First-principles data

PBE run on IrSn [P213, no. 198] finished: density = 14.45 g cm⁻³, energy relative to the most stable decomposition products = 155 meV per atom, cohesive energy per atom = 5.30 eV atom⁻¹, electronic density of states at the Fermi level N(EF) = 0.18 per eV per atom
r²SCANh run on FeSbO4 [I41md, no. 109] finished: total magnetic moment per atom = 0.00 μB per atom
PBE run on URhB [P63/mmc, no. 194] finished: cell volume per atom = 15.3 A^3/atom
r2SCAN run on In6TeO12 [R-3, no. 148] finished: bulk modulus = 171 GPa
r²SCAN linear response, Monte Carlo run on NiPdO2 [R-3m, no. 166] finished: T_N (linear response) = 635 K
r²SCAN+rVV10 run on Sr3Ga2As4 [C2/c, no. 15] finished: cell volume per atom = 26.7 A^3/atom
r²SCAN0 run on MgB2O4 [P21, no. 4] finished: formation energy per atom = -2.78 eV atom⁻¹
r²SCAN+rVV10 run on RbSnBr3 [Pnma, no. 62] finished: density = 4.12 g cm⁻³, energy relative to the most stable decomposition products = 18 meV per atom, cohesive energy per atom = 3.06 eV atom⁻¹
HSE06 run on Rb2SrHfO4 [P2/c, no. 13] finished: calculated minimum direct band gap = 5.12 eV
r2SCAN run on K2AgCoF6 [Fm-3m, no. 225] finished: formation energy per atom = -2.39 eV atom⁻¹
r²SCAN+U+rVV10 run on NaVF3 [R-3c] finished: max. atomic moment = 2.25 Bohr magnetons, μ0M = 0.00 T, FM stabilisation energy against the most favourable competing order = -9 meV per magnetic atom
HSE06 run on elpasolite Cs2KInF6 finished: calculated minimum direct band gap = 8.03 eV
r2SCAN run on Mg3Pd4Pt2Cu3 [P-4m2], no spin finished: shear modulus μ = 45 GPa, Young modulus = 122 GPa
r2SCAN run on BaCu2F8 [I422, no. 97] finished: ε_elec from r2SCAN = 2.41
r²SCAN+rVV10 run on Rb2CuNiCl6 [I4/mmm, no. 139] finished: cell volume per atom = 22.9 A^3/atom
r2SCAN run on CoVO4 [Cmcm] finished: density = 4.55 g cm⁻³, energy relative to the most stable decomposition products = 21 meV per atom, cohesive energy per atom = 5.44 eV atom⁻¹